DFT results

orthorhombic CdCa2SrO4 [Cmmm, orthorhombic] by DFT-r2SCAN -> bulk modulus K 116 GPa